Computed values

At the r²SCAN level, Al2 Ca1 S2 Te2 (R-3m, rhombohedral) shows a magnetization M of 0.0 μB/atom.
At the r²SCAN level, Al6 Ni9 Si10 (R-3m, rhombohedral) shows a magnetization M of 0.0 μB/atom.
According to r²SCAN, Co3 Ir1 S4 Sb4 (R3, rhombohedral) has a magnetization M of 0.0 μB/atom.
According to r²SCAN, Ca3 Ga3 O14 Sb1 Si2 (P321, trigonal) has a magnetization M of 0.0 μB/atom.
According to r²SCAN, Al2 Ga1 N3 (P6_1, hexagonal) has a magnetization M of 0.0 μB/atom.
According to r2SCAN+rVV10, As1 Be2 Br1 (I-42d, tetragonal) has a magnetization M of 0.0 μB/atom.
At the revTPSS level, Ba1 Pt4 (R-3m, rhombohedral) shows a magnetization M of 0.0 μB/atom.
According to r²SCAN, CaMg7B16 (P6/mmm) has a magnetization M of 0.0 μB/atom.
According to r²SCAN, Na2 Ni1 O4 Zn1 (P2/c, monoclinic) has a magnetization M of 0.0 μB/atom.
At the r²SCAN level, Cs3 Pd2 (R-3, rhombohedral) shows a magnetization M of 0.0 μB/atom.
According to rev-vdW-DF2, 4Hc-TaSe2 (P63mc) has a magnetization M of 0.0 μB/atom.
At the r2SCAN+rVV10 level, Ba4 Ca1 Hg2 Si2 (I4/mcm, tetragonal) shows a magnetization M of 0.0 μB/atom.